Computed values

Q: What does HSE06 with spin–orbit coupling give for p-type conduction in Cd₂As₃I (C2/c, no. 15)?
A: The absolute Seebeck coefficient S(T = 600 K) at doping level N = 1e+18 cm⁻³ is 638 uV/K, the absolute Seebeck coefficient S(T = 600 K) at doping level N = 1e+19 cm⁻³ is 441 uV/K, the absolute Seebeck coefficient S(T = 600 K) at doping level N = 1e+20 cm⁻³ is 257 uV/K and the absolute Seebeck coefficient S(T = 600 K) at doping level N = 1e+21 cm⁻³ is 115 uV/K.

Task: estimate the r2SCAN with spin–orbit coupling result for holes in β-Ag2Te (P21/c) (remark: The undoped crystal's own electrons and holes change the coefficient by 10 μV/K or more up to 10²⁰ per cm³ at 300 K, up to 10²⁰ at 600 K and up to 10²⁰ at 900 K, and the second set's often at heavier doping and lower temperature too. Those values hang on the overlap, and on giving electrons and holes the same relaxation time. r2SCAN can close a real gap. HSE06 gives these bands a gap of 0.03 eV).
Answer: absolute Seebeck coefficient S(T = 600 K) at doping level N = 1e+18 cm⁻³ 6 uV/K, absolute Seebeck coefficient S(T = 600 K) at doping level N = 1e+19 cm⁻³ 25 uV/K, absolute Seebeck coefficient S(T = 600 K) at doping level N = 1e+20 cm⁻³ 142 uV/K and absolute Seebeck coefficient S(T = 600 K) at doping level N = 1e+21 cm⁻³ 104 uV/K

Q: What does HSE06 with spin–orbit coupling give for negative charge carriers (e⁻) in Nb₂Se₉ (P-1, no. 2)?
A: The absolute Seebeck coefficient S(T = 600 K) at doping level N = 1e+18 cm⁻³ is -695 uV/K, the absolute Seebeck coefficient S(T = 600 K) at doping level N = 1e+19 cm⁻³ is -496 uV/K, the absolute Seebeck coefficient S(T = 600 K) at doping level N = 1e+20 cm⁻³ is -300 uV/K and the absolute Seebeck coefficient S(T = 600 K) at doping level N = 1e+21 cm⁻³ is -114 uV/K.

Q: What does HSE06 with spin–orbit coupling give for p-type conduction in tetragonal Ruddlesden-Popper Sr₃Hf₂O₇?
A: The absolute Seebeck coefficient S(T = 600 K) at doping level N = 1e+18 cm⁻³ is 743 uV/K, the absolute Seebeck coefficient S(T = 600 K) at doping level N = 1e+19 cm⁻³ is 545 uV/K, the absolute Seebeck coefficient S(T = 600 K) at doping level N = 1e+20 cm⁻³ is 350 uV/K and the absolute Seebeck coefficient S(T = 600 K) at doping level N = 1e+21 cm⁻³ is 180 uV/K.

Q: What does r2SCAN with spin–orbit coupling give for p-type conduction in Sr₂Ca₃P₄ (P2₁/c, no. 14) (remark: The undoped crystal's own electrons and holes change the coefficient by 10 μV/K or more up to 10¹⁹ per cm³ at 900 K, and the second set's often at heavier doping and lower temperature too. Those values hang on the gap, and on giving electrons and holes the same relaxation time. r2SCAN usually makes a gap too narrow. HSE06 gives these bands a gap of 1.53 eV)?
A: The absolute Seebeck coefficient S(T = 600 K) at doping level N = 1e+18 cm⁻³ is 701 uV/K, the absolute Seebeck coefficient S(T = 600 K) at doping level N = 1e+19 cm⁻³ is 504 uV/K, the absolute Seebeck coefficient S(T = 600 K) at doping level N = 1e+20 cm⁻³ is 309 uV/K and the absolute Seebeck coefficient S(T = 600 K) at doping level N = 1e+21 cm⁻³ is 128 uV/K.

Task: estimate the HSE06 result for negative charge carriers (e⁻) in Li₃SmBi₂ (P-3m1, no. 164).
Answer: absolute Seebeck coefficient S(T = 600 K) at doping level N = 1e+18 cm⁻³ -5 uV/K, absolute Seebeck coefficient S(T = 600 K) at doping level N = 1e+19 cm⁻³ -28 uV/K, absolute Seebeck coefficient S(T = 600 K) at doping level N = 1e+20 cm⁻³ -138 uV/K and absolute Seebeck coefficient S(T = 600 K) at doping level N = 1e+21 cm⁻³ -83 uV/K

Q: What does HSE06 with spin–orbit coupling give for p-type conduction in La₄N₂Te₂Se (C2/m, no. 12)?
A: The absolute Seebeck coefficient S(T = 600 K) at doping level N = 1e+18 cm⁻³ is 585 uV/K, the absolute Seebeck coefficient S(T = 600 K) at doping level N = 1e+19 cm⁻³ is 389 uV/K, the absolute Seebeck coefficient S(T = 600 K) at doping level N = 1e+20 cm⁻³ is 211 uV/K and the absolute Seebeck coefficient S(T = 600 K) at doping level N = 1e+21 cm⁻³ is 77 uV/K.

Q: What does HSE06 with spin–orbit coupling give for holes in Cu2BeGeTe4 (I-4)?
A: The absolute Seebeck coefficient S(T = 600 K) at doping level N = 1e+18 cm⁻³ is 465 uV/K, the absolute Seebeck coefficient S(T = 600 K) at doping level N = 1e+19 cm⁻³ is 320 uV/K, the absolute Seebeck coefficient S(T = 600 K) at doping level N = 1e+20 cm⁻³ is 154 uV/K and the absolute Seebeck coefficient S(T = 600 K) at doping level N = 1e+21 cm⁻³ is 58 uV/K.

Task: estimate the r2SCAN with spin–orbit coupling result for p-type conduction in MgHgTe₂ (P-4m2, no. 115) (remark: The undoped crystal's own electrons and holes change the coefficient by 10 μV/K or more up to 10¹⁸ per cm³ at 900 K, and the second set's often at heavier doping and lower temperature too. Those values hang on the gap, and on giving electrons and holes the same relaxation time. r2SCAN usually makes a gap too narrow. HSE06 gives these bands a gap of 1.13 eV).
Answer: absolute Seebeck coefficient S(T = 600 K) at doping level N = 1e+18 cm⁻³ 586 uV/K, absolute Seebeck coefficient S(T = 600 K) at doping level N = 1e+19 cm⁻³ 390 uV/K, absolute Seebeck coefficient S(T = 600 K) at doping level N = 1e+20 cm⁻³ 205 uV/K and absolute Seebeck coefficient S(T = 600 K) at doping level N = 1e+21 cm⁻³ 75 uV/K

Task: estimate the HSE06 with spin–orbit coupling result for negative charge carriers (e⁻) in Sr₂CaBi₂ (P-3m1, no. 164).
Answer: absolute Seebeck coefficient S(T = 600 K) at doping level N = 1e+18 cm⁻³ -258 uV/K, absolute Seebeck coefficient S(T = 600 K) at doping level N = 1e+19 cm⁻³ -133 uV/K and absolute Seebeck coefficient S(T = 600 K) at doping level N = 1e+20 cm⁻³ -92 uV/K

Q: What does r2SCAN with spin–orbit coupling give for holes in AgInF4 (P21/c) (remark: The undoped crystal's own electrons and holes change the coefficient by 10 μV/K or more up to 10¹⁸ per cm³ at 900 K, and the second set's often at heavier doping and lower temperature too. Those values hang on the gap, and on giving electrons and holes the same relaxation time. r2SCAN usually makes a gap too narrow. HSE06 gives these bands a gap of 2.61 eV; The holes are so heavy that they may hop rather than move in bands, which the calculation assumes)?
A: The absolute Seebeck coefficient S(T = 600 K) at doping level N = 1e+18 cm⁻³ is 774 uV/K, the absolute Seebeck coefficient S(T = 600 K) at doping level N = 1e+19 cm⁻³ is 576 uV/K, the absolute Seebeck coefficient S(T = 600 K) at doping level N = 1e+20 cm⁻³ is 377 uV/K and the absolute Seebeck coefficient S(T = 600 K) at doping level N = 1e+21 cm⁻³ is 180 uV/K.

Task: estimate the r2SCAN with spin–orbit coupling result for negative charge carriers (e⁻) in Tl₂Se₃ (C2/c, no. 15) (remark: The undoped crystal's own electrons and holes change the coefficient by 10 μV/K or more up to 10¹⁸ per cm³ at 900 K, and the second set's often at heavier doping and lower temperature too. Those values hang on the gap, and on giving electrons and holes the same relaxation time. r2SCAN usually makes a gap too narrow. HSE06 gives these bands a gap of 0.97 eV).
Answer: absolute Seebeck coefficient S(T = 600 K) at doping level N = 1e+18 cm⁻³ -524 uV/K, absolute Seebeck coefficient S(T = 600 K) at doping level N = 1e+19 cm⁻³ -333 uV/K, absolute Seebeck coefficient S(T = 600 K) at doping level N = 1e+20 cm⁻³ -175 uV/K and absolute Seebeck coefficient S(T = 600 K) at doping level N = 1e+21 cm⁻³ -74 uV/K